First-principles data

Q: What does WC give for AlMo5 [Cmmm]?
A: The density of states within about 0.2 eV of the Fermi level is 0.813 states/eV per atom.

Task: estimate the optB86b-vdW result for TiIr7 [#225].
Answer: density of states within about 0.2 eV of the Fermi level 0.646 states/eV per atom